DFT results

1. Sn3Y10As3 (space group #189), point defect V_Sn (q = 0), 32-atom cell: HSE N(E) within ~0.4 eV of E_F 0.618 states/eV per atom
2. B2 AlPd (space group #221), point defect Si_Pd, 1 in 16: optPBE-vdW N(E) within ~0.4 eV of E_F 0.308 states/eV per atom
3. Ti2Zr2Se5Te3 (space group #1): mBEEF N(E) within ~0.4 eV of E_F 0.329 states/eV per atom
4. SnTiZr2S2Se6 (space group #1): rVV10 N(E) within ~0.4 eV of E_F 0.230 states/eV per atom, energy relative to the composition-weighted average of ZrSnSSe3 and ZrTiSSe3 in their Cm forms 4.285 meV per atom
5. Ti5Sb3 (space group I4/mcm): TM N(E) within ~0.4 eV of E_F 0.980 states/eV per atom
6. Ti6ZrSb6 (space group #191), point defect Hf_Ti, 1 in 12: GGA-PBEsol N(E) within ~0.4 eV of E_F 0.601 states/eV per atom
7. CuNiCo2 (space group #156): GGA-PBEsol N(E) within ~0.4 eV of E_F 0.894 states/eV per atom, spin polarisation in the vicinity of the Fermi level -51.13 %, largest local magnetic moment (spin contribution) 1.657 μB
8. CuNiYMg (space group #216), point defect Mg_Cu (q = 0), 32-atom cell: HSE N(E) within ~0.4 eV of E_F 0.556 states/eV per atom
9. Ni9GeSb2 (space group #123), point defect Pt_Ni (site 4 of 4), 11.1% Pt: HSE N(E) within ~0.4 eV of E_F 0.417 states/eV per atom
10. CuSc4Mg3 (space group #123): GGA-PBEsol N(E) within ~0.4 eV of E_F 1.080 states/eV per atom
11. AuTeSe (space group #13): HISS N(E) within ~0.4 eV of E_F 0.130 states/eV per atom
12. Zn2Sn2PBi3 (space group C2): LDA N(E) within ~0.4 eV of E_F 0.120 states/eV per atom